Compound, Symmetry, Functional, Remark, Result
Sc4CuAu2Ga, R-3m, r²SCAN, -, reflectivity at 450 nm 41 %; reflectivity at 550 nm 39 %; reflectivity at 633 nm 38 %; reflectivity at 650 nm 37 %
CuAlZrS4, Imma, r²SCAN, -, effective mass of electrons 0.24 m₀
Zr6RhPd, R-3, r²SCAN, -, ε_2 at 3 eV excluding the intraband (Drude) term 12; ε_2 at 5 eV excluding the intraband (Drude) term 10
LiTl2TbCl6, P2_1/c, r²SCAN+rVV10 shifted to the HSE06 gap, 4f levels left out, direct-transition absorption onset at α = 1 × 10⁴ cm⁻¹ 5.35 eV; calculated energy difference ΔE (absorption onset minus band gap) 0.19 eV; direct-transition absorption onset at α = 10 × 10⁴ cm⁻¹ 5.46 eV; optical absorption coefficient for vertical transitions at a wavelength of 589 nm 0.00 per μm; photovoltaic efficiency limit of a 0.5 μm film from direct optical transitions 0.0 %
KCrS3, Immm, r²SCAN+rVV10, -, closest Cr–S contact distance 2.04 Å; closest K–S contact distance 3.39 Å
Sc8P3OS3, R-3m, r²SCAN, -, reflectivity at 450 nm 32 %; reflectivity at 550 nm 30 %; reflectivity at 633 nm 36 %; reflectivity at 650 nm 39 %
MgMnVS4, Imm2, r²SCAN, -, electric field gradient (EFG) V_zz at manganese nuclei -1.11 ×10²¹ V/m²; η_Q(Mn) 0.64; size of the Mn NMR quadrupolar coupling C_Q 8.88 MHz; highest Mn NQR frequency 2.50 MHz; electric field gradient (EFG) V_zz at vanadium nuclei -2.05 ×10²¹ V/m²; η_Q(V) 0.39
YCuGa, Pnma, r²SCAN, -, worst-axis resistivity scaling figure of merit ρ_0 × λ 22.5 ×10⁻¹⁶ Ω m²